Calculated properties

a mean-field microkinetic model on rev-vdW-DF2 (worse than guessing on published processes) run on thermal ALD of Mo on Mo(110) using MoI4 and B2H6, doses: 10 Pa for 2 s then 100 Pa for 10 s, with 5 s purges (remark: this model missed its lab check; by-products leave only because the model's crowding weakens their binding; unlimited, CVD-like growth from an endless supply of gas, with solid MoB2 favoured) finished: net areal density of Mo atoms added per cycle at 300 °C = 3.6 atoms/nm²
a mean-field microkinetic model on r2SCAN+rVV10//rev-vdW-DF2 (worse than guessing on published processes) run on thermal ALD of MoSi2 on Mo/Si-terminated tetragonal MoSi2(110) from Mo(N(CH3)2)4, then SiCl4, then H2, doses: 10 Pa for 2 s then 100 Pa for 10 s then 100 Pa for 10 s, with 5 s purges (remark: this model missed its lab check; growth from the precursor alone may be false; the model has no sink for the precursor's carbon, so any that stays limits growth; no growth of MoSi2, with solid Si3N4 favoured; that may be false, as this functional puts deposition too far uphill) finished: net areal density of Mo atoms added per cycle at 100 °C = 0.00 atoms/nm², net areal density of Si atoms added per cycle at 100 °C = 0.00 atoms/nm², net areal density of Mo atoms added per cycle at 200 °C = 0.020 atoms/nm², net areal density of Si atoms added per cycle at 200 °C = 0.041 atoms/nm²